Computed values

Q: What does HSE06+D3 give for a sheet of Hf2S3Te in C2/m (1 layer)?
A: The cleaving energy is 0.24 J/m2.

Task: estimate the r2SCAN meta-GGA result for MnFe3Co4Ni8 in Pmm2.
Answer: density of states N(E) averaged over approximately E_F ± 0.4 eV 0.609 states/eV per atom, near-E_F spin polarization -52.55 % and maximum site-projected spin moment 3.568 μB